First-principles data

crystal	theory	result
a Σ11(332) grain boundary in Mo with C in hole 1	r2SCAN (relaxing)	segregation energy per defect -2.16 eV; boundary energy 0.444 J/m²; excess volume 0.394 Å; specific resistance 1.034 fΩ m²
Cu Σ27(115) GB with S segregated to the small-volume substitutional site	r2SCAN meta-GGA	segregation energy per defect -0.5 eV; boundary energy 0.322 J/m²; excess volume 1.33 Å; specific resistance 0.7512 fΩ m²
Σ3(112) twin boundary in copper with carbon atoms occupying interstitial positions 1 and 2 in a 2-fold supercell	PET-MAD (a learned potential)	segregation energy per defect -0.536 eV; boundary energy 0.106 J/m²; excess volume 0.442 Å
Ru(101̄2) GB with O_i at site 1	PET-MAD (a learned potential)	segregation energy per defect -1.70 eV; excess volume 0.498 Å